Simulation summary

[PET-MAD-S 1.6 (machine-learned potential)] V6AlSiC4 (P-6m2, hexagonal): lowest Γ-point phonon frequency excluding acoustic modes (imaginary reported as negative) = 85.03 1/cm
[PBE] Sr2ZrTiO6 (P4mm, tetragonal): lowest Γ-point phonon frequency excluding acoustic modes (imaginary reported as negative) = -159.3 1/cm, direction-averaged optical dielectric constant = 5.090, orientationally averaged refractive index in the long-wavelength limit = 2.256, optical anisotropy Δn (ne − no) = -0.076